First-principles data

SCAN gives TaMo2WN4 (Amm2) (remark: doubtful: it includes the strain energy of another functional's geometry) an alloy formation enthalpy from the P-6m2 parent compounds Mo3WN4 and Ta3WN4 of -8.355 meV atom⁻¹.